Al2GaAs2P [Cm] by DFT (r2SCAN) => average nearest-neighbor distance at the 4-coordinate P site 2.382 Å